DFT results

- InGaZnO$_{4}$ (amorphous, low density, 5.24 g/cm³), O atom (bonded to 1 In, 1 Ga and 1 Zn; 2.90 Å from the defect) at an O vacancy holding two H (charge +2; as one H on metal and a hydroxyl; the missing O was bonded to 2 In and 2 Zn; nearest metals In at 2.0 Å, In at 2.2 Å, Zn at 2.2 Å, Zn at 2.3 Å and Ga at 3.4 Å): LAK on r2SCAN geometries (remark: such values missed their lab check; a learned potential made the glass) C_Q (e²qQ/h) of ¹⁷O 5.16 MHz